Calculated properties

Calculations on PuIn5 [Cmmm] with r²SCAN, from the optical spectrum yield a Drude plasma frequency of 3.32 eV.
Calculations on Sc2GeO5 [C2/c] (gap: G0W0, wavelength: 193, period: 100, width: 30, height: 150) with r²SCAN+rVV10 with the gap of G₀W₀@r²SCAN, with independent particles yield an index of refraction of the film at 193 nm of 2.11 and an extinction coefficient k of the film at 193 nm of 0.00.
With r²SCAN, we obtain for SnMgBi2O6 [R3] (gap: HSE06, wavelength: 589, thickness: 500) a calculated Kane energy E_P of the lowest direct interband transition of 1.80 eV.
Calculations on Al3Ni2La5 [Cmcm] with r²SCAN yield a theoretical density of 5.80 g/cm³, a signed distance to the hull of all other phases (positive above) of 3 meV atom⁻¹, an E_coh per atom of 4.39 eV/atom and a DOS at E_F of 0.84 per eV per atom.
With Boltzmann equation in r²SCAN, we obtain for Zn2CdMgS4 [I-42m] a Wigner coherence term as a fraction of the total lattice thermal conductivity at 300 K (r2SCAN, Boltzmann transport) of 1.00 %, a ratio of maximum to minimum directional lattice thermal conductivity at 300 K from the Boltzmann transport equation with the r2SCAN functional of 1.12, a lattice thermal conductivity along the least conductive direction at 300 K (r2SCAN) of 10.2 W m⁻¹ K⁻¹, a mean fractional phonon linewidth at T = 300 K from r²SCAN Boltzmann transport calculations of 1.34 % and a direction-averaged lattice contribution to the thermal conductivity at 300 K from Boltzmann transport theory at the r2SCAN level of 11.02 W m⁻¹ K⁻¹.
With r²SCAN with the gap of HSE06, with independent particles, we obtain for SnS2 (tin disulfide) [Fd-3m] an extinction coefficient k of the film at 248 nm of 1.21 and an index of refraction of the film at 248 nm of 3.60.
With Meep, on r²SCAN+rVV10, we obtain for CuPt-ordered In2SbAs [R3m] a contrast for dense lines and spaces on the mask of 92.0 % and a mask-induced best-focus difference between two pitches of 14.2 nm.
Calculations on ZrLa4N5 [I4] with PBEsol yield a ΔE_f of -1.48 eV/atom.